Simulation summary

| Compound | Case | Method | Remark | Log10 of the uptake rate on Mo(110) over that on SiO2 (250 °C) |
|---|---|---|---|---|
| clean Mo(110) vs. amorphous SiO₂ with 4.1 OH/nm² | initial uptake of MoCl5 after the inhibitor trichloro(propyl)silane (100 Pa; a layer with a one-molecule gap in each cell wherever it stays), precursor partial pressure 10 Pa | transition-state theory on rev-vdW-DF2//r2SCAN+rVV10 (no better than guessing on published processes) | this method missed its lab check on sticking probabilities; first steps on ideal surfaces, not a film's selectivity; one patch of a glass that a learned potential made; the slab has a lower form; this approach missed its lab check on selectivity; uptake on Mo(110) may be too high; uptake on SiO2 may be too low | 2.0 |